DFT results

crystal & case & functional & remark & result \\
\hline
non-crystalline InGaZnO$_{4}$ & reaction Zn-O + H2 → Zn-H + H-O of one molecule with one Zn-O bond, at one 2.06 Å bond picked as typical, with the attacked Zn bonded to 5 O, and the leaving O to 2 Zn and 2 In at angles of 84°, 115° and 138° to the bond, in the product & r2SCAN+rVV10 & a learned potential made the glass; other bonds change too; reducing the cations instead may be far more favourable & QTAIM charge of the attacked Zn center 1.15 e; partial charge (Bader) on the leaving O -1.29 e; net atomic charge of the molecule's attacking H from Bader analysis -0.42 e; Bader charge on the transferred H atom 0.57 e \\
non-crystalline Zn$_{2}$SiO$_{4}$ & reaction Zn-O + H2 → Zn-H + H-O of one molecule with one Zn-O bond, at one 3.36 Å bond picked for a low transition state, with the attacked Zn bonded to 3 O, and the leaving O to 1 Si and 2 Zn at angles of 65°, 113° and 139° to the bond, before the molecule comes & r2SCAN+rVV10 & a learned potential made the glass & QTAIM charge of the attacked Zn center 1.32 e; partial charge (Bader) on the leaving O -1.47 e \\